Compound & Space group & Case & Theory & Remark & Result \\
\hline
NbSe₂ & - & neutral Vac_Se defect in a sheet, Nb-rich case, periodic cell with 36 atoms & PET-OMAD-S (machine-learned potential) & - & formation enthalpy 1.23 eV \\
anti-ThCr2Si2-type Gd₂BiO₂ & - & (101) facet, film 3.7 angstroms in thickness & MACE-MPA-0 (machine-learned potential) & - & surface energy σ 0.83 J m-2 \\
LiGe₂N₃ & Cmc2₁ & (110) facet, film 14.3 angstroms in thickness & LDA & - & conduction band minimum below the vacuum level 3.30 eV \\
Cd₂ZnS₂Se & I-4m2 & (100) facet, film 8.1 angstroms in thickness & rev-vdW-DF2 & - & conduction band minimum below the vacuum level 4.31 eV \\
LiFeP & P4/nmm & - & PBEsol & - & density of electronic states g(E) within roughly 0.4 eV on either side of the Fermi level 0.541 states/eV per atom \\
Sn3GeO8 & Immm & neutral O vacancy (site 2 of 3), 24-atom cell & PBE & - & calculated maximum gap around the Fermi energy 0.721 eV; calculated gap between the highest occupied and lowest unoccupied levels 0.721 eV \\
Sn3SSe5 & Cm & sheet, 1 layer & r2SCAN+D3(BJ) & doubtful & CBM effective mass 0.33 m₀ \\
HfSnO₄ & P2₁/m & - & MACE-MPA-0 (machine-learned potential) & - & formation energy -2.68 eV per atom \\
Al₆AsP₂Sb₃ & Cm & Si_As defect, 1 out of 4 & PBE & doubtful & substitution energy 1.35 eV \\
β-Ge₃N₄ & P6₃/m & (0001) facet, film 7.7 angstroms in thickness & r2SCAN & - & surface energy σ 2.29 J m-2 \\
GeAs₁₁Te₁₈ & Cm & - & rVV10 & - & cell length a 14.64 Å; lattice constant b 12.32 Å; length of lattice vector c 10.19 Å \\
zincblende GaBi & - & (110) facet, film 11.2 angstroms in thickness & PBEsol & - & surface energy σ 0.43 J m-2 \\
hessite (Ag₂Te) & - & (010) facet, film 9.1 angstroms in thickness & r2SCAN+D4 & - & calculated Eg^dir 0.855 eV \\
Zn5S3Se2 & C2 & - & PET-OMat-S+D3(BJ) (machine-learned potential) & - & average volume per atom 20.7 Å^3/atom \\
Cd3SSe2 & Imm2 & (100) surface, 4.3 Å film & HSE06@PBE & - & conduction band minimum below the vacuum level 3.60 eV \\
RuIn₃ & P4₂/mnm & (001) facet, film 10.9 angstroms in thickness & r2SCAN & - & surface energy σ 1.44 J m-2 \\